DFT results

When AlIn3As2Sb2 (space group No. 42) is calculated with r2SCAN+D3(BJ) (remark: doubtful: the gap is so narrow that the bands may be inverted), the hole mass (harmonic mean over directions) is 0.074 m_e.